DFT results

Calculations on rhombohedral RbNaSn$_2$O$_3$ in R32 with HSE06, on r²SCAN's cells yield a volume deformation potential a$_V$ of the HSE06 gap of 2.74 eV and a rate of change of the HSE06 band gap with pressure of -124.2 meV per GPa.
With HSE06 under pressure (with r²SCAN+rVV10's cells and pressures), we obtain for antifluorite Rb2Se in Fm-3m a volume deformation potential a$_V$ of the HSE06 gap of -2.10 eV and a HSE06 minimum direct gap deformation potential dE_g^dir/d ln V of -3.37 eV.
Calculations on tetragonal CsNa$_2$Pb$_2$Cl$_7$ in I4/mmm with HSE06, on PBEsol's cells yield a volume deformation potential a$_V$ of the HSE06 gap of 2.54 eV and a rate of change of the HSE06 band gap with pressure of -121.2 meV per GPa.
With HSE06 under pressure (with r²SCAN+rVV10's cells and pressures), we obtain for rhombohedral thallium cadmium triiodide in R3c a volume deformation potential a$_V$ of the HSE06 gap of -2.75 eV and a HSE06 minimum direct gap deformation potential dE_g^dir/d ln V of -2.41 eV.